DFT results

CdSnSbP (Cc); r2SCAN+rVV10; number of electrons in occupied 4d states per Cd atom 10; cadmium 4d band centre (filled states only, valence band top at zero) -8.72 eV; number of electrons in occupied 5s states per Sn atom 1.3; tin 5s band centre (filled states only, valence band top at zero) -8.23 eV; number of electrons in occupied 5p states per Sn atom 2.3; number of electrons in occupied 5s states per Sb atom 1.7
tetragonal Hg1 O2 Rb2 (#139); DFT-r2SCAN; mean net atomic charge of Rb from Bader analysis 0.83 e; mean net atomic charge of Hg from Bader analysis 0.65 e; mean net atomic charge of O from Bader analysis -1.16 e
cubic Au (#225); DFT-r2SCAN; volume-normalized absorption cross section of a small nanosphere in water (400–700 nm) 33 μm²/μm³; volume-normalized absorption cross section of a small nanosphere in water (700–1350 nm) 0.59 μm²/μm³
RbCuThTe3 (Cmcm); r2SCAN+rVV10; average volume of rubidium atoms by Bader partitioning 28.7 Å³; average volume of copper atoms by Bader partitioning 16.9 Å³; average volume of thorium atoms by Bader partitioning 23.3 Å³; average volume of tellurium atoms by Bader partitioning 45.1 Å³
Sr2Pd6As (C2/m); DFT-r2SCAN; mean net atomic charge of Sr from Bader analysis 1.36 e; mean net atomic charge of Pd from Bader analysis -0.43 e; mean net atomic charge of As from Bader analysis -0.14 e
monoclinic Fe4 Ge4 Y3 (#12); DFT-r2SCAN; number of electrons in occupied 4d states per Y atom 2.2; occupied Y 4d band centre relative to EF -2.67 eV; number of electrons in occupied 3d states per Fe atom 6.7; occupied Fe 3d band centre relative to EF -2.74 eV; number of electrons in occupied 4s states per Ge atom 1.4; occupied Ge 4s band centre relative to EF -9.14 eV
Ti2RhCu (I4/mmm); DFT-r2SCAN; μ0M 0.068 T; spin polarisation at the Fermi level -11 %
CeGdH2Cl4 (P-6m2); r2SCAN+rVV10; electron effective mass in the ab plane 36 m_e
BiCu2AlSe4 (I-42m); r2SCAN+rVV10 shifted to the HSE06 gap; theoretical absorption edge offset above Eg 0.92 eV; threshold energy for direct absorption of 10 per micrometer 2.30 eV; α_dir(589 nm) 5.4 per μm; η_max of an ideal 0.5 μm thick solar cell (direct transitions only) 10.2 %
monoclinic Ac2 In1 O6 Sc1 (#14); DFT-r2SCAN; E_f -3.31 eV per atom
monoclinic Cu1 Mg1 Pm1 Se3 (#11); r2SCAN shifted to the HSE06 gap (remark: 4f levels left out); theoretical absorption edge offset above Eg 0.54 eV; threshold energy for direct absorption of 10 per micrometer 3.09 eV; α_dir(589 nm) 2.2 per μm; η_max of an ideal 0.5 μm thick solar cell (direct transitions only) 20.9 %
trigonal Bi1 O6 Sb1 Zr1 (#163); DFT-r2SCAN; EFG tensor eigenvalue Vzz for O 7.71 ×10²¹ V/m²; ηQ(O) 0.56; unsigned quadrupole coupling constant (QCC) of O 4.77 MHz; highest pure quadrupole resonance frequency of oxygen 1.36 MHz
orthorhombic Mo1 Ru1 Y1 (#74); DFT-r2SCAN; number of electrons in occupied 4d states per Y atom 2.1; occupied Y 4d band centre relative to EF -1.87 eV; number of electrons in occupied 4d states per Mo atom 5.2; occupied Mo 4d band centre relative to EF -2.22 eV; number of electrons in occupied 4d states per Ru atom 7.3; occupied Ru 4d band centre relative to EF -2.27 eV
tetragonal Bi1 Ga1 Ni2 Zr2 (#122); DFT-r2SCAN; B/G ratio 1.70; longitudinal sound velocity 5.12 km/s; transverse speed of sound 2.94 km/s; mean acoustic wave velocity 3.27 km/s; Debye temperature θD 367 K; κL,min 0.87 W m-1 K-1
K2PbVCl8 (P2/m); r2SCAN+U+rVV10; mh* along [101] 0.67 m_e; b-axis hole effective mass 5.9 m_e
C16H10N4 (C2); r2SCAN+rVV10 shifted to the HSE06 gap; n∞ 1.97; optical permittivity ε_opt 3.88; real part of the complex refractive index at 589 nm 2.07; long-wavelength Δn 0.464; 589 nm birefringence 0.556; constringence 11